DFT results

[r²SCAN] alpha-quartz SiO2 [#154], pair made of silicon-site carbon and silicon-site carbon, charge +1, C1 symmetry, atom: the defect's C with the longer distance to its nearest O, with 3 O as neighbours: single-atom (Einstein) wavenumber (stiffest axis, with all other atoms held) = 1333 cm-1, single-atom (Einstein) wavenumber (middle axis, with all other atoms held) = 1276 cm-1, single-atom (Einstein) wavenumber (softest axis, with all other atoms held) = 677 cm-1